DFT results

According to r2SCAN+SOC, the (110) facet of Ti₂MoAu (Fm3̄m, #225) (4.5 Å film) (remark: doubtful: it includes the strain energy of another functional's geometry) has a surface formation energy of 2.03 J/m^2. At the MS-B86bl level, the (010) facet of Mg₂Au₃Cu (Cmmm, #65) (6.7 Å film) (remark: doubtful: it includes the strain energy of another functional's geometry) shows a surface formation energy of 0.93 J/m^2. At the vdW-DF3-opt2 level, the (010) facet of La₃Ru₂Cu₄ (C2/m, #12) (6.3 Å film) (remark: doubtful: it includes the strain energy of another functional's geometry) shows a surface formation energy of 1.35 J/m^2. At the PBEsol level, the (110) facet of RaF₂ (radium difluoride) (Fm3̄m, #225) (9.0 Å film) shows a surface formation energy of 0.40 J/m^2. At the r2SCAN level, the (101) facet of TaIr₂ (I4₁/amd, #141) (7.7 Å film) shows a surface formation energy of 3.36 J/m^2. At the optB88-vdW level, the (112̄0) facet of HfTi₃As₂P₂ (P3m1, #156) (8.9 Å film) (remark: doubtful: it includes the strain energy of another functional's geometry) shows a surface formation energy of 1.85 J/m^2. At the HISS level, the (001) facet of Ti₆CO₂ (Pnnm, #58) (13.3 Å film) (remark: doubtful: it includes the strain energy of another functional's geometry) shows a surface formation energy of 2.06 J/m^2. According to vdW-DF-cx, the (010) facet of PtSn4-type IrSn₄ (17.2 Å film) (remark: doubtful: it includes the strain energy of another functional's geometry) has a surface formation energy of 0.86 J/m^2.